Computed values

MoSi2-type Au$_2$Al(100), 11.7 Å thick by r2SCAN+SOC → electronic DOS in a window of about ±0.2 eV centered on the Fermi energy 0.241 states/eV per atom
molybdenum diphosphide (Cmc2$_1$, no. 36) by HSE → electronic DOS in a window of about ±0.4 eV centered on the Fermi energy 0.116 states/eV per atom
CdZnS2 (Cm), Ga substituting for Cd (site 1 of 2), 1 in 8 by r²SCAN → lattice constant a 13.16 Å, lattice constant b 3.955 Å, unit-cell edge length c 6.938 Å, average nearest-neighbor distance at the 4-coordinate dopant site 2.398 Å, per-atom volume change ΔV/V$_0$ -0.167 %
BaRh3Ge2 (Imma), neutral Ge vacancy, 36-atom cell by optB88-vdW → electronic DOS in a window of about ±0.4 eV centered on the Fermi energy 0.457 states/eV per atom
Rb$_2$AgRhCl$_6$, (10$\bar{1}$0) slab, around 12 Å in thickness, indices relative to the ordered structure's axes, outermost Rb exchanged for K by HSE → ionization potential 6.11 eV
La$_2$Zn$_2$In (P4/mbm, no. 127) by r2SCAN+SOC → cell volume per atom 25.6 Å³ per atom
Cu$_2$Al$_2$SeTe$_3$ (Cm, no. 8) by r²SCAN → harmonic mean of the directional hole effective masses 0.513 m₀
ZrIrP (P-62m) by PET-MAD-S 1.6 (machine-learned potential) (remark: without LO-TO splitting) → maximum zone-center phonon frequency (no LO-TO splitting) 359 cm-1
Zn$_4$Hf$_3$SnO$_{12}$ (P$\bar{1}$, no. 2) by LAK (remark: doubtful) → harmonic mean of the directional hole effective masses 1.130 m₀
Rb$_2$PtH$_4$ (P4$_2$/mnm, no. 136), neutral Rb-site vacancy (VRb), 56 atoms per supercell by r²SCAN → net magnetic moment of the simulation cell (spin only) 1 μB, largest single-site spin moment (m$_{max}$) 0.083 μB
LaPtGe$_2$ (P2$_1$/m, no. 11), Sn-on-Ge substitution (SnGe) (3-fold site), 1 out of 16 by vdW-DF3-opt2 (remark: doubtful: it includes the strain energy of another functional's geometry) → substitution energy 0.32 eV
Ti$_2$TaNbC$_4$ (P4mm, no. 99) by GGA-PBEsol (remark: without LO-TO splitting) → maximum zone-center phonon frequency (no LO-TO splitting) 671 cm-1